GaLuO3 (P3m1, trigonal), (0001) plane strained biaxially by -3.6%, remaining dimensions unchanged
functional: MACE-MPA-0+D3(BJ) (machine-learned potential)
energy relative to the unstrained cell: 44.38 meV/atom
mean in-plane stress, positive in tension: -17.79 GPa